Ti6CO2 (space group P-31m); MACE-MPA-0 (machine-learned potential); elastic stiffness c44: 86.99 GPa; Poisson's ratio νH in the Hill approximation: 0.314; speed of sound (longitudinal, polycrystalline): 8.100 km/s; speed of sound (shear waves, polycrystal): 4.216 km/s; Debye temperature ΘD from the average sound velocity: 607.6 K
MgScIrSi (space group F-43m); PBEsol; elastic stiffness c44: 86.08 GPa; Poisson's ratio νH in the Hill approximation: 0.355; speed of sound (longitudinal, polycrystalline): 5.153 km/s; speed of sound (shear waves, polycrystal): 2.443 km/s; Debye temperature ΘD from the average sound velocity: 330.7 K
Ga2Rb2SiGe (space group P-6m2); MACE-MPA-0 (machine-learned potential); elastic stiffness c44: 14.21 GPa; Poisson's ratio νH in the Hill approximation: 0.233; speed of sound (longitudinal, polycrystalline): 3.936 km/s; speed of sound (shear waves, polycrystal): 2.322 km/s; Debye temperature ΘD from the average sound velocity: 246.8 K
ScGeTe3 (space group P-31m); PET-OMat-S+D3(BJ) (machine-learned potential); elastic stiffness c44: 12.20 GPa; Poisson's ratio νH in the Hill approximation: 0.230
PdRaO3 (space group P63mc); PET-MAD-S 1.6 (machine-learned potential); elastic stiffness c44: 16.51 GPa; Poisson's ratio νH in the Hill approximation: 0.314; speed of sound (longitudinal, polycrystalline): 3.755 km/s; speed of sound (shear waves, polycrystal): 1.957 km/s; Debye temperature ΘD from the average sound velocity: 262.7 K
InB4As2P3 (space group R3m); MACE-MPA-0 (machine-learned potential) (remark: doubtful: it relaxed to a cell whose proportions differ from the given one's by over 8%); elastic stiffness c44: 24.77 GPa; Poisson's ratio νH in the Hill approximation: 0.359; speed of sound (longitudinal, polycrystalline): 6.014 km/s; speed of sound (shear waves, polycrystal): 2.819 km/s; Debye temperature ΘD from the average sound velocity: 385.1 K
SrCa2Te3 (space group P-3m1); PET-OMat-S+D3(BJ) (machine-learned potential); elastic stiffness c44: 33.18 GPa; Poisson's ratio νH in the Hill approximation: 0.247; speed of sound (longitudinal, polycrystalline): 3.946 km/s; speed of sound (shear waves, polycrystal): 2.288 km/s; Debye temperature ΘD from the average sound velocity: 236.0 K
GaAuTe2 (space group I-42d); PBEsol; elastic stiffness c44: 27.71 GPa; Poisson's ratio νH in the Hill approximation: 0.334; speed of sound (longitudinal, polycrystalline): 3.350 km/s; speed of sound (shear waves, polycrystal): 1.673 km/s; Debye temperature ΘD from the average sound velocity: 180.9 K
Co2WSi3 (space group P-4m2); PBEsol; elastic stiffness c44: 99.02 GPa; Poisson's ratio νH in the Hill approximation: 0.284; speed of sound (longitudinal, polycrystalline): 6.704 km/s; speed of sound (shear waves, polycrystal): 3.680 km/s; Debye temperature ΘD from the average sound velocity: 515.3 K
Mg2Pd (space group I4/mcm); PBEsol; elastic stiffness c44: 27.61 GPa; ħω_p (directional average): 5.126 eV; intraband plasma frequency ωp (E ∥ ab): 5.609 eV; c-axis Drude plasma frequency: 3.988 eV; product of resistivity and electron mean free path, averaged over directions: 15.04 10⁻¹⁶ Ω m²; ab-plane ρ × λ: 12.59 10⁻¹⁶ Ω m²
PtSnGe (space group F-43m); LDA; elastic stiffness c44: 13.69 GPa; Poisson's ratio νH in the Hill approximation: 0.433; speed of sound (longitudinal, polycrystalline): 3.696 km/s; speed of sound (shear waves, polycrystal): 1.273 km/s; Debye temperature ΘD from the average sound velocity: 159.3 K
Zn4HgTe4S (space group I-4); PET-OMAD-S (machine-learned potential); elastic stiffness c44: 29.57 GPa; maximum phonon frequency at Γ (simulation cell): 280.2 cm^-1; enthalpy of mixing ΔH_mix from the I-4 end members HgZn4S5 and HgZn4Te5: 13.03 meV/atom; Poisson's ratio νH in the Hill approximation: 0.315; speed of sound (longitudinal, polycrystalline): 3.572 km/s; speed of sound (shear waves, polycrystal): 1.856 km/s
Nb2Ta3TiN6 (space group R32); PET-OMat-S (machine-learned potential); elastic stiffness c44: 157.5 GPa; Poisson's ratio νH in the Hill approximation: 0.279; speed of sound (longitudinal, polycrystalline): 6.975 km/s; speed of sound (shear waves, polycrystal): 3.865 km/s; Debye temperature ΘD from the average sound velocity: 582.8 K
AlGaBaTe4 (space group P4/nbm); PET-OMat-S+D3(BJ) (machine-learned potential); elastic stiffness c44: 15.91 GPa; Poisson's ratio νH in the Hill approximation: 0.246; speed of sound (longitudinal, polycrystalline): 2.900 km/s; speed of sound (shear waves, polycrystal): 1.682 km/s; Debye temperature ΘD from the average sound velocity: 171.7 K
AlGa2PSb2 (space group I-4m2); PET-OMat-S (machine-learned potential); elastic stiffness c44: 7.85 GPa; Poisson's ratio νH in the Hill approximation: 0.391; speed of sound (longitudinal, polycrystalline): 3.837 km/s; speed of sound (shear waves, polycrystal): 1.621 km/s; Debye temperature ΘD from the average sound velocity: 196.3 K
MgAg2SbS4 (space group I-42m); PET-OMat-S (machine-learned potential); elastic stiffness c44: 11.77 GPa; Poisson's ratio νH in the Hill approximation: 0.410; speed of sound (longitudinal, polycrystalline): 3.906 km/s; speed of sound (shear waves, polycrystal): 1.524 km/s; Debye temperature ΘD from the average sound velocity: 175.8 K